First-principles data

1. Si dangling bond (backed by three N) with added Br near the interface of SiO2 on Si3N4, 2.0 Å into the amorphous Si3N4 from interface 1: HSE (remark: one site in one model; the site was built around H, so may be tight; a lower structure may be missing; not checked against measurements) passivation reaction energy at the midgap Fermi level of amorphous Si₃N₄, chemical potential set by Br₂ molecules (negative if exothermic) -2.45 eV, E_reaction (passivation by HBr, −1/2 H₂) at E_F = E_midgap of a-Si₃N₄, negative for exothermic -1.90 eV
2. Si dangling bond (backed by two Si and one O) with added Br near the interface of HfO2/SiO2 on Si(001), 0.6 Å into the Si from interface 1, the upper (001) face of Si against SiO2: r²SCAN (remark: one site in one model; the site was built around H, so may be tight; a lower structure may be missing; not checked against measurements) passivation energy relative to Br₂ molecules (negative if exothermic) with the Fermi level at Si midgap -2.02 eV, energy of the passivation reaction consuming HBr and liberating 1/2 H₂, for a Fermi level in the middle of the Si gap (negative values exothermic) -1.49 eV
3. Si DB (Ge, O and Si back bonds) + Br near the interface of HfO₂/SiO₂ with Si₀.₇₅Ge₀.₂₅(001) pseudomorphic to Si, 0.6 Å into the Si0.75Ge0.25 from interface 1, the upper (001) face of Si0.75Ge0.25 against SiO2: HISS (remark: one site in one model; the site was built around H, so may be tight; a lower structure may be missing; not checked against measurements) E_pass (vs. Br₂ molecules, E_F at Si₀.₇₅Ge₀.₂₅ midgap, exothermic if negative) -1.95 eV, passivation reaction energy (negative if exothermic) from HBr, releasing 1/2 H2 (Fermi level at mid-gap of Si0.75Ge0.25) -1.39 eV